DFT results

Within Slack's formula on r2SCAN+rVV10's elastic constants, Tl₂PdSnS₄ [#140] is found to have a κL (Slack, 300 K) of 0.6 W/m·K.

Within Slack's formula on PBEsol's elastic constants, CdPoO₃ [#9] is found to have a κL (Slack, 300 K) of 0.2 W/m·K.

Within Slack's formula on r2SCAN+rVV10's elastic constants, CsZn2(BO3)F2 [R32] is found to have a κL (Slack, 300 K) of 0.9 W/m·K.

NaEuCu₂F₈ [#97] was studied in Slack's formula on r2SCAN's elastic constants, where its κL (Slack, 300 K) equals 2.5 W/m·K.

Within Slack's formula on r2SCAN's elastic constants, cubic MgZrF₆ is found to have a κL (Slack, 300 K) of 5.8 W/m·K.

NaMoO₂ [#166] was studied in Slack's formula on r2SCAN+U's elastic constants, where its κL (Slack, 300 K) equals 15.2 W/m·K.

Within Slack's formula on r2SCAN's elastic constants, Cu₂ZnGeSe₄ [#82] is found to have a κL (Slack, 300 K) of 3.5 W/m·K. Measurements on Cu2ZnGeSe4 (phase not stated) find a thermal conductivity of 3.21 W/(m K) (300 K).

Within Slack's formula on r2SCAN+rVV10's elastic constants, Li₂GeTeO₆ [#146] is found to have a κL (Slack, 300 K) of 3.0 W/m·K.

Within Slack's formula on r2SCAN+rVV10's elastic constants, Cs₂KAs [#194] is found to have a κL (Slack, 300 K) of 0.7 W/m·K.

KOH·2H₂O [#99] was studied in Slack's formula on r2SCAN+rVV10's elastic constants, where its κL (Slack, 300 K) equals 1.5 W/m·K.

KMgInSb₂ [#119] was studied in Slack's formula on r2SCAN+rVV10's elastic constants, where its κL (Slack, 300 K) equals 0.8 W/m·K.

RbTlS [#12] was studied in Slack's formula on PBEsol's elastic constants, where its κL (Slack, 300 K) equals 0.9 W/m·K.